Simulation summary

formula  symmetry  system  functional  result
HfSeS  P3m1, trigonal  carriers: holes  PBEsol, with HSE06's band energies  hole mobility from full matrix elements, along the best axis 130 cm²/(V s); hole mobility in the basal plane 130 cm²/(V s); hole mobility along c, where the crystal is tetragonal, trigonal or hexagonal 28 cm²/(V s); weighted hole mobility, the mobility times the density-of-states mass to the power 3/2 32 cm²/(V s); momentum relaxation time of holes 18 fs; size of the Seebeck coefficient with 10¹⁸ holes per cm³, by that model 370 μV/K
antifluorite Li2Te  Fm-3m  carriers: holes  PBEsol, with HSE06's band energies  hole mobility from full matrix elements, along the best axis 48 cm²/(V s); weighted hole mobility, the mobility times the density-of-states mass to the power 3/2 56 cm²/(V s); momentum relaxation time of holes 19 fs; size of the Seebeck coefficient with 10¹⁸ holes per cm³, by that model 450 μV/K; acoustic phonons' share of the holes' resistance, to the nearest 5% 5 %; holes' density-of-states mass on HSE06's bands 1.10 mₑ
antifluorite K2S  -  carriers: holes  PBEsol, with HSE06's band energies  hole mobility from full matrix elements, along the best axis 0 cm²/(V s); weighted hole mobility, the mobility times the density-of-states mass to the power 3/2 15 cm²/(V s); momentum relaxation time of holes 1 fs; acoustic phonons' share of the holes' resistance 15 %; holes' density-of-states mass on HSE06's bands 21.46 mₑ
GaBaSbO  Pmn2_1, orthorhombic  carriers: holes  PBEsol, with HSE06's band energies  hole mobility from full matrix elements, along the best axis 200 cm²/(V s); weighted hole mobility, the mobility times the density-of-states mass to the power 3/2 110 cm²/(V s); momentum relaxation time of holes 15 fs; size of the Seebeck coefficient with 10¹⁸ holes per cm³, by that model 460 μV/K; acoustic phonons' share of the holes' resistance, to the nearest 5% 0.0 %; holes' density-of-states mass on HSE06's bands 1.14 mₑ
chalcopyrite AlLiTe2  -  carriers: holes  PBEsol, with HSE06's band energies  hole mobility from full matrix elements, along the best axis 140 cm²/(V s); hole mobility in the basal plane, where the crystal is tetragonal, trigonal or hexagonal 96 cm²/(V s); hole mobility along c, where the crystal is tetragonal, trigonal or hexagonal 140 cm²/(V s); weighted hole mobility, the mobility times the density-of-states mass to the power 3/2 48 cm²/(V s); momentum relaxation time of holes 41 fs; size of the Seebeck coefficient with 10¹⁸ holes per cm³, by that model 370 μV/K
Au2S  Pbcm, orthorhombic  carriers: holes  PBEsol, with HSE06's band energies  hole mobility from full matrix elements, along the best axis 730 cm²/(V s); weighted hole mobility, the mobility times the density-of-states mass to the power 3/2 140 cm²/(V s); momentum relaxation time of holes 110 fs; size of the Seebeck coefficient with 10¹⁸ holes per cm³, by that model 360 μV/K; acoustic phonons' share of the holes' resistance, to the nearest 5% 45 %; holes' density-of-states mass on HSE06's bands 0.45 mₑ
Na3HTe  Pm-3m  carriers: holes  PBEsol, with HSE06's band energies  hole mobility from full matrix elements, along the best axis 7 cm²/(V s); weighted hole mobility, the mobility times the density-of-states mass to the power 3/2 40 cm²/(V s); momentum relaxation time of holes 5 fs; acoustic phonons' share of the holes' resistance, to the nearest 5% 0.0 %; holes' density-of-states mass on HSE06's bands 3.16 mₑ